Cu2O(100) with 5.6 bridging OH per nm² (a model of copper's native oxide), MoCl5 adsorbed on a full inhibitor layer of acetic acid (bound by AcOH + OH* → C2H3O2* + H2O; 5.6 per nm²), 1.43 nm² cell | r²SCAN+rVV10 (remark: its electronic state is in doubt) | minimum interatomic distance between Mo of the adsorbed molecule and O of the inhibitor layer: 2.24 Å | Mo height of the precursor above the pristine layer's top heavy atom: 1.2 Å | net molecular charge in the adsorbed state (Bader partitioning): -0.37 e
amorphous SiO2 with 4.1 OH per nm², MoCl5 adsorbed on a full inhibitor layer of butyltrihydroxysilane (bound by Si(nBu)(OH)3 + H* → SiC4H11O2* + H2O; 2.8 per nm²), 1.45 nm² cell | r²SCAN+rVV10 (remark: one patch of a glass that a learned potential made; the slab has a lower form) | minimum interatomic distance between Mo of the adsorbed molecule and O of the inhibitor layer: 2.22 Å | Mo height of the precursor above the pristine layer's top heavy atom: -0.2 Å | net molecular charge in the adsorbed state (Bader partitioning): -0.10 e
amorphous WO3 with 4.1 OH per nm² (a model of tungsten's native oxide), MoO2Cl2 adsorbed on a full inhibitor layer of acetic acid (bound by AcOH + OH* → C2H3O2* + H2O; 3.4 per nm²), less one molecule per cell,, 1.46 nm² cell | r²SCAN+rVV10 (remark: one patch of a glass that a learned potential made) | minimum interatomic distance between Mo of the adsorbed molecule and O of the inhibitor layer: 2.27 Å | Mo height of the precursor above the pristine layer's top heavy atom: 0.0 Å | net molecular charge in the adsorbed state (Bader partitioning): -0.09 e
amorphous Al$_{2}$O$_{3}$ surface with an OH density of 7.2 nm⁻², MoOCl4 adsorbed on a full inhibitor layer of acetic acid (bound by AcOH + OH* → C2H3O2* + H2O; 5.4 per nm²), less one molecule per cell,, surface cell area 1.11 nm² | r²SCAN+rVV10 (remark: one patch of a glass that a learned potential made; the reference layer relaxed to a lower form; the slab has a lower form) | minimum interatomic distance between Mo of the adsorbed molecule and O of the inhibitor layer: 2.25 Å | Mo height of the precursor above the pristine layer's top heavy atom: 0.0 Å | net molecular charge in the adsorbed state (Bader partitioning): -0.07 e
bare Mo(110), MoO2Cl2 adsorbed on a full inhibitor layer of methanesulfonic acid (bound by MeSO3H → CH3SO3* + ½ H2; 5.9 per nm²), less one molecule per cell,, 1.54 nm² cell | r²SCAN+rVV10 (remark: the reference layer relaxed to a lower form) | minimum interatomic distance between Mo of the adsorbed molecule and O of the inhibitor layer: 2.39 Å | Mo height of the precursor above the pristine layer's top heavy atom: 2.0 Å | net molecular charge in the adsorbed state (Bader partitioning): -0.60 e